Calculated properties

## WLiNa$_{3}$O$_{5}$ (P$\bar{1}$), $\mathrm{W_{Na}}^{0}$ (site 2 of 3), supercell of 40 atoms
HSE06 results
remark: doubtful: differences from other cells or methods may come from unequal k-meshes, smearings or other settings
maximum local spin moment: 1.192 μ_B